First-principles data

- elementary step CH₂N* + * → HCN* + H* on Ni₂Al₃(101̄1) with Al termination: harmonic transition-state theory on rev-vdW-DF2 (remark: this method missed its lab check on barriers) log10 of the rate constant of the forward reaction in s⁻¹ at 200 °C 1.2, log10 of the rate constant of the forward reaction in s⁻¹ at 300 °C 3.3, log10 of the rate constant of the forward reaction in s⁻¹ at 400 °C 4.8, log10 kb (s⁻¹ per site, unit coverages) at 300 °C 3.5
- *C₂H₅ + *O → *C₂H₄ + *OH on Ir(100): harmonic transition-state theory on rev-vdW-DF2 (remark: this method missed its lab check on barriers; a lower path, on which other bonds change too, may exist) log10 of the forward rate constant in site⁻¹ s⁻¹ at 200 °C and unit coverages 5.8, log10 of the forward rate constant in site⁻¹ s⁻¹ at 300 °C and unit coverages 6.8, log10 of the forward rate constant in site⁻¹ s⁻¹ at 400 °C and unit coverages 7.6, log10 kb (s⁻¹ per site, unit coverages) at 300 °C 2.3